DFT results

Crystal, Symmetry, Case, Functional, Electron work function [eV]
Y2AlSi2, Immm, "(121) surface, ending in Y over Si", r2SCAN, 3.4
HfZr3Ru4, R-3m, "(0001) surface, ending in half a plane of Zr over Ru, Zr, Ru and Hf", r2SCAN, 3.3